Computed values

Within r2SCAN, the Y(Hf) defect in monoclinic hafnium oxide in P21/c (defect charge of -1) is found to have a distance from Y to O (the 5th nearest O) of 2.30 Å, a stretching force constant between Y and O (the 5th nearest O) of 3.1 eV/Å², a distance from Y to O (the 6th nearest O) of 2.32 Å, a stretching force constant between Y and O (the 6th nearest O) of 2.1 eV/Å², a distance from Y to O (the 7th nearest O) of 2.34 Å and a stretching force constant between Y and O (the 7th nearest O) of 2.2 eV/Å².

Y on Zn's site in ZnInGaO4 in R3m (ordered model, charge +1) was studied in r2SCAN, where its distance from Y to O (the nearest O) equals 2.13 Å, its stretching force constant between Y and O (the nearest O) equals 9.6 eV/Å², its distance from Y to O (the 2nd to 4th nearest O) equals 2.15 Å, its stretching force constant between Y and O (the 2nd to 4th nearest O) equals 9.4 eV/Å², its distance from Y to O (the 5th nearest O) equals 2.40 Å and its stretching force constant between Y and O (the 5th nearest O) equals 1.8 eV/Å².

Within PBEsol, the Y(Al) defect in α-alumina in R-3c (uncharged) is found to have a distance from Y to O (the 3 nearest O) of 2.05 Å, a stretching force constant between Y and O (the 3 nearest O) of 14.7 eV/Å², a distance from Y to O (the 4th to 6th nearest O) of 2.29 Å and a stretching force constant between Y and O (the 4th to 6th nearest O) of 3.4 eV/Å².